r²SCAN predicts that simonite TlHgAs3S6 has a normalized first moment of the occupied As 4s projected density of states about the VBM of -10.43 eV, a 4p-projected electron count per As site in the occupied bands of 2.8, a 3p-projected electron count per S site in the occupied bands of 4.5 and a normalized first moment of the occupied S 3p projected density of states about the VBM of -2.51 eV.
r2SCAN+rVV10 predicts that InIrSe3 [C2/m] has a normalized first moment of the occupied Se 4p projected density of states about the VBM of -3.45 eV.
r2SCAN+U+rVV10 predicts that monoclinic Tl3TiCl6 [P21/c] has a normalized first moment of the occupied Cl 3p projected density of states about the VBM of -3.06 eV.
r2SCAN+rVV10 gives trigonal CsLaSnBr6 [P312] a normalized first moment of the occupied Sn 5s projected density of states about the VBM of -4.63 eV, a 5p-projected electron count per Sn site in the occupied bands of 1.4, a 4p-projected electron count per Br site in the occupied bands of 5.4 and a normalized first moment of the occupied Br 4p projected density of states about the VBM of -1.99 eV.
r2SCAN+rVV10 gives tetragonal TlHCl2 [I4/mcm] a normalized first moment of the occupied Cl 3p projected density of states about the VBM of -2.37 eV.
r2SCAN+rVV10 predicts that BaSnS3 [C2/c] has a normalized first moment of the occupied S 3p projected density of states about the VBM of -2.01 eV.
r2SCAN+rVV10 gives orthorhombic Ba2CdPuS5 [Cmc21] a normalized first moment of the occupied Pu 5f projected density of states about the VBM of -1.24 eV, a 3p-projected electron count per S site in the occupied bands of 5.0 and a normalized first moment of the occupied S 3p projected density of states about the VBM of -1.70 eV.
r2SCAN+rVV10 predicts that monoclinic Rb3Tl2Br5 [C2/m] has a normalized first moment of the occupied Br 4p projected density of states about the VBM of -1.35 eV.